Simulation summary

w-aluminium nitride, O–Ti defect pair (O(N)–Ti(Al)), charge 0, spin 1, about Cs symmetry, nucleus: N with 3 Al at 1.85 to 1.86 Å and 1 Ti at 2.14 Å, 2.14 Å from the atom with the most spin / PBEsol on HSE06 geometries / ¹⁴N Fermi contact hyperfine constant: -2.51 MHz / ¹⁴N anisotropic hyperfine constant b (A∥ = a + 2b): 0.45 MHz / ¹⁴N NQCC: -0.16 MHz / spin density integrated over the atom's Voronoi cell: 0.039 electrons